Q: What does GGA-PBEsol give for the Zn_Au defect in A15 Ta3Au (12.5% Zn doping)?
A: The a-axis lattice constant is 5.167 Å, the mean dopant–neighbour distance over the 12 closest atoms is 2.826 Å and the atomic volume change ΔΩ/Ω0 is -0.324 %.

Task: estimate the GGA-PBE result for the Sn_Si defect (site 2 of 4) in orthorhombic PtNi3Si4 (#26) (12.5% Sn doping).
Answer: a-axis lattice constant 3.442 Å, cell parameter along the b axis 11.63 Å, cell parameter along the c axis 5.434 Å, mean dopant–neighbour distance over the 8 closest atoms 2.675 Å and atomic volume change ΔΩ/Ω0 4.676 %

Q: What does GGA-PBE give for tetragonal NbTiO4 (#119)?
A: The a-axis lattice constant is 3.922 Å, the cell parameter along the c axis is 9.777 Å, the density is 4.522 g cm⁻³, the mean NN distance is 2.004 Å and the min. internuclear distance is 2.002 Å.

Task: estimate the GGA-PBE result for the C_N defect (next to 2 Ge and 1 Si) in hexagonal ordered Ge1.5Si1.5N4 (#174) (1 out of 16).
Answer: a-axis lattice constant 7.930 Å, cell parameter along the c axis 3.041 Å, mean dopant–neighbour distance over the 3 closest atoms 1.865 Å and atomic volume change ΔΩ/Ω0 1.100 %

Task: estimate the rev-vdW-DF2 result for the Mn_Ti defect in trigonal TiTaTe4 (#164) (1 out of 4).
Answer: a-axis lattice constant 3.703 Å, cell parameter along the c axis 13.40 Å, mean dopant–neighbour distance over the 6 closest atoms 2.695 Å and atomic volume change ΔΩ/Ω0 -0.208 %

Experiment gives NaO4I (I41/a) a = 5.33, c = 11.95 Å (H0_4 type) and a density of 4.174 g/cm³ (scheelite type, single crystal, X-ray density, X-ray diffraction).
Task: estimate the r²SCAN result for scheelite-type NaO4I (#88).
Answer: a-axis lattice constant 5.318 Å, cell parameter along the c axis 11.83 Å, density 4.246 g cm⁻³, mean NN distance 1.901 Å and min. internuclear distance 1.779 Å

Q: What does r²SCAN give for the P_Sb defect in cubic AlSb (aluminum antimonide) (#216) (1 out of 16)?
A: The a-axis lattice constant is 6.136 Å, the mean dopant–neighbour distance over the 4 closest atoms is 2.435 Å and the atomic volume change ΔΩ/Ω0 is -2.261 %.

Task: estimate the GGA-PBE result for tetragonal WGeSi (#107).
Answer: a-axis lattice constant 3.287 Å, cell parameter along the c axis 8.086 Å, density 10.82 g cm⁻³, mean NN distance 2.650 Å and min. internuclear distance 2.648 Å